Computed values

Compound & Space group & Case & Method & Remark & Result \\
\hline
amorphous TiO$_{2}$ with 4.1×10¹⁴ OH/cm² & - & reaction O-H* + MoO2Cl2 → O-MoO2Cl* + HCl at a full inhibitor layer of 3-hexyne (bound by hexyne + H* → C6H11*; 2.7 per nm²), less one molecule per cell,, 1.46 nm² cell & rev-vdW-DF2//r2SCAN+rVV10 & not checked against measurements; one patch of a glass that a learned potential made; the separated products may be too high & net reaction energy with reactants and products at infinite separation -0.30 eV \\
neutral O atom interacting with a neutral Te atom in vacuum & - & lowest electronic state found, head-on collision, by centre-of-mass energy & scalar-relativistic ωB97M-V & not checked against measurements & distance of closest approach at 1 eV 1.449 Å; distance of closest approach at 3 eV 1.404 Å; distance of closest approach at 10 eV 1.300 Å; distance of closest approach at 30 eV 1.147 Å; distance of closest approach at 100 eV 0.926 Å; distance of closest approach at 300 eV 0.689 Å \\
acetylacetone (enol) adsorbed on bare monoclinic HfO2(001) & - & coverage 0.95 per nm², intact & RPA+rSE@PBEsol//r2SCAN+rVV10 & not checked against measurements; the surface is metastable, as it has a lower form; at best metastable, as a reacted form is lower in r2SCAN+rVV10; a bond of the surface opens & E$_{ad}$ (negative values indicate attraction to the surface) -2.86 eV \\
F at the Σ13 (31-40)[0001] symmetric tilt grain boundary in hcp Ru & - & one solute atom per 0.83 nm² & RPBE & only its sign in r2SCAN was checked against measurements; the host has moments that may be an artifact & change in Griffith work of interfacial separation per solute atom (Rice-Wang, negative if embrittling), solute at the energetically preferred site on either fracture surface -3.76 eV \\
neutral Fe atom interacting with a neutral Rb atom in vacuum & - & lowest electronic state found & scalar-relativistic r2SCAN & - & ΔE from the lowest to the next-lowest electronic configuration found at R = 2.2 Å 0.18 eV; ΔE from the lowest to the next-lowest electronic configuration found at R = 2.4 Å 0.12 eV; ΔE from the lowest to the next-lowest electronic configuration found at R = 2.6 Å 0.07 eV \\
ScAl & Pm-3m & one O atom captured by the Sc monovacancy, O next to 2 Al and 3 Sc, including the vacancy's formation, O taken from H2O with release of H2, removed Sc referred to the pure element & r2SCAN+rVV10 on rescaled r2SCAN geometries & not checked against measurements; a site further from the vacancy may bind it more & heat of solution without zero-point correction -1.18 eV; heat of solution with the ZPE correction calculated in r2SCAN -1.41 eV \\
α-tantalum metal & - & substitutional vanadium dopant & r²SCAN & - & on-site magnetic moment of the solute 1.5 μ_B; ΔM$_{tot}$ (defective minus pristine cell) 1.5 μ_B \\
4H-silicon carbide & P6$_{3}$mc & point defect Zn$_\text{Si}$, 4H polytype, charge -1, spin 1/2, on the hexagonal site of Si, about Cs symmetry, nucleus: Si with 4 C at 1.85 to 1.89 Å, 1.85 Å from the atom with the most spin & PBEsol on HSE06 geometries & a mean over unlike nuclei or directions & spin-up minus spin-down electron count in the atom's Voronoi cell 0.006 electrons \\
Ni in place of one Si atom 3.1 Å below the Ni-terminated δ-Ni2Si(100) surface & - & axes b < a < c & BEEF-vdW on rescaled rev-vdW-DF2 geometries & the same calculation in rev-vdW-DF2 missed its lab check on pure metals; the clean slab may be magnetic & substitution energy relative to bulk Si and ferromagnetic bulk Ni 1.97 eV \\
MoO$_{2}$I$_{2}$ on the (321) surface of molybdenum precovered with 5.4 aluminum atoms per nm² & - & 1.11 nm² cell & r2SCAN+rVV10//rev-vdW-DF2 & the same calculation in rev-vdW-DF2 missed its lab check on clean surfaces; it may split as it lands & adsorption energy, with more negative values meaning stronger binding -6.26 eV; ΔE$_{ads}$ relative to the clean surface (positive = weaker adsorption) 1.55 eV \\
amorphous Al2O3 between TaN(001) electrodes with 4.8 more O per nm² & - & O atom (bonded to 1 Al at 1.73 Å and 1 Ta at 1.85 Å with an angle of 129°; 1.9 Å into the amorphous Al2O3 from the electrode's outer plane) in a stack & r2SCAN ΔSCF & atoms' shifts narrowly missed their lab check; one small model of the interface; the stack has a lower, rebuilt form; the shift's zero is unsure by a few tenths of an eV & core-level shift (CLS) of O 1s from its mean binding energy in amorphous Al$_{2}$O$_{3}$ between 3 and 5.5 Å from the metal -1.56 eV \\
gaseous SiCl3 & - & name: silicon trichloride & binary-encounter-Bethe (BEB) theory on Hartree-Fock orbitals with an ωB97M-V threshold & not checked against measurements & position of the maximum in the electron ionisation cross-section 70 eV \\
layered hexagonal (held flat) AlN with Mg on 16.7% of the cation sites and Ta on 8.33% of the cation sites & - & clamped to the wurtzite phase's (0001) plane at +2% biaxial strain, one quasi-random Al36Mg8Ta4N48 cell & HSE06 on r2SCAN+rVV10 geometries & this method missed its lab check & calculated band gap (counting any defect levels) 1.58 eV \\
otherwise Cl-covered Si(001)-2×1 & - & reaction SiF4(g) → SiF3* + F* (dissociative adsorption) at the two atoms of one dimer (bare Si and bare Si), 2.36 nm² cell & r2SCAN+rVV10 & - & Si-Si distance at the transition state (a bond that the reaction forms) 2.84 Å; TS bond length of the new F-Si bond 1.91 Å; saddle-point distance R(Si···F) of the bond broken in the reaction 1.72 Å \\
fluorinated wurtzite ZnO(10-10), with 11.9 F per nm² & - & reaction Zn* + 2 F* + 2 iPrOH(g) → Zn vacancy + Zn(OiPr)2(g) + 2 HF(g) at a top Zn atom (originally bonded to 4 F and 1 O), 1.34 nm² cell & rev-vdW-DF2//r2SCAN+rVV10 & r2SCAN+rVV10 missed its lab check on which materials etch; the surface is metastable, as it has a lower form & energy change of the overall reaction per etched atom 2.80 eV \\
HfSiO4 & I41/amd & H migration by the interstitial mechanism, path: the lowest for long-range travel along one line, charge +1 & r²SCAN & not checked against measurements & lowest principal value of the migration dipole tensor, P$_{saddle}$ − ⟨P$_{ground}$⟩ with the ground state averaged over its orientations (positive when it dilates the lattice) -1.6 eV; middle principal value of the elastic dipole difference between the transition state and the orientational average of the ground state, positive for expansion -0.6 eV; largest eigenvalue of ΔP$_{ij}$ = P$_{ij}$(saddle) − ⟨P$_{ij}$(ground state)⟩ averaged over orientations (positive for lattice expansion) 2.0 eV \\